DFT results

[LAK on r²SCAN geometries] gallium zinc oxide (amorphous, 2 Ga per 1 Zn), O atom (bonded to 3 Ga; 3.00 Å from the defect) at an O vacancy holding one H (charge +1; as H on metal; the missing O was bonded to 2 Ga and 1 Zn; nearest metals Ga at 1.7 Å, Zn at 1.8 Å, Ga at 3.0 Å, Zn at 3.3 Å and Ga at 3.5 Å) (remark: such values missed their lab check; a learned potential made the glass): ¹⁷O QCC (C_Q) = 4.05 MHz
[LAK on r²SCAN geometries] non-crystalline In–Ga–Zn oxide with [In]:[Ga]:[Zn] = 3:2:1, O atom (neighbours Ga at 1.93 Å (which has 4 O), In at 2.04 Å (4 O), In at 2.22 Å (5 O), Zn at 2.23 Å (5 O); 2.28 Å from the defect) at an O vacancy holding one H (charge -1; as H on metal; the missing O was bonded to 1 In, 2 Ga and 1 Zn; nearest metals Ga at 1.8 Å, Ga at 2.2 Å, In at 2.5 Å, Ga at 3.0 Å and Zn at 3.2 Å) (remark: such values missed their lab check; a learned potential made the glass; it may ionize in a larger cell; metals trap two of the electrons, and in HSE06 such forms are almost never as stable as charge +1; includes a lasting rearrangement of the glass): ¹⁷O QCC (C_Q) = 3.19 MHz, EFG asymmetry parameter η = 0.69